crystal	method	result
insertion reaction of CF(OH) with the H3Si–GeH3 σ bond	OrbMol (a learned potential, on PBE0 structures)	barrier to insertion 62.67 kJ mol⁻¹; reaction energy ΔE -140.97 kJ mol⁻¹; S–T splitting of the inserting fragment 247.77 kJ mol⁻¹
Si migration along Si³⁺–O–Ge (Ge substituting for Si⁴⁺) at the Si(110)/SiO2 interface under -0.1% strain (model A, crossing 1, Si–O–Si angle 125°)	HSE	formation energy E_f relative to the atom in bulk crystalline Si 3.46 eV; E_final − E_initial for the jump -1.23 eV
Se impurity with 1 titanium and 7 silicon neighbours in a cavity of the amorphous Ti0.50Si0.50 overlayer contacting the Si substrate (site 1 of wide sample 6)	PET-MAD (a learned potential, unrelaxed)	energy change on segregation from the bulk 1.28 eV
germanium jump along Si⁰→Si³⁺→O in Si(110)/SiO2 interface model D (entry 6: Si-Si distance 2.37 Å, Si-O-Si angle 125°)	PET-MAD (a learned potential)	E_final − E_initial for the jump 0.515 eV; hopping barrier 0.984 eV